First-principles data

| crystal | symmetry | theory | formation enthalpy [eV/atom] |
|---|---|---|---|
| Na$_4$MoSe$_5$ | P1 | r²SCAN | -0.95 |
| Mg3(PO4)2·8H2O | C2/m | r²SCAN+rVV10 | -1.73 |
| MgBeS$_2$ | Pnma | r²SCAN+rVV10 | -1.34 |
| CuPt$_2$ScO$_6$ | P-1 | r²SCAN | -1.36 |
| Ag$_2$Ir$_2$O$_5$ | P2/m | r²SCAN | -0.66 |
| Ni3Cu3Te | C2/m | r²SCAN | -0.03 |
| Zr$_3$FeCo$_2$N | Fd-3m | r²SCAN | -0.74 |
| CaMg$_2$N$_2$ | P-3m1 | r²SCAN | -0.98 |